{"compound": "ordered NbAs0.25P0.75", "space_group": "Pmm2", "method": "SevenNet-l3i5 (machine-learned potential)", "volume [Å³/atom]": 16.7}